Computed values

Compound  Space group  Functional  Remark  Result
C3H9ClPb  P21/m  rVV10  -  lowest optical phonon at the zone centre (negative if imaginary) 13.22 cm⁻¹
Zn$_3$N$_2$  Fmmm  DFT-PBEsol  doubtful: it relaxed to a cell whose proportions differ from the given one's by over 8%  lowest optical phonon at the zone centre (negative if imaginary) 97.23 cm⁻¹
Ba$_3$NdZn$_4$  P4/mmm  SevenNet-0 (machine-learned potential)  -  lowest optical phonon at the zone centre (negative if imaginary) 24.91 cm⁻¹
PtNi2Cu3  Amm2  PET-OMat-S (machine-learned potential)  -  lowest optical phonon at the zone centre (negative if imaginary) 86.35 cm⁻¹
HfIr$_5$Cd$_4$  P4/mmm  PET-OMat-S (machine-learned potential)  -  lowest optical phonon at the zone centre (negative if imaginary) 48.37 cm⁻¹
PtPd$_{15}$  P$\bar{6}$m2  DFT-PBEsol  -  lowest optical phonon at the zone centre (negative if imaginary) 46.02 cm⁻¹
PSeCl  P21/m  DFT (LDA)  -  lowest optical phonon at the zone centre (negative if imaginary) 64.96 cm⁻¹; onset of strong absorption (10 per μm) 1.630 eV; reflectance at 589 nm 40.14 %; refractive index at 589 nm 4.174; extinction coefficient at 589 nm 1.060; refractive index at 193 nm 1.168
Mn4GaPb3  R3  SevenNet-l3i5 (machine-learned potential)  -  lowest optical phonon at the zone centre (negative if imaginary) 35.74 cm⁻¹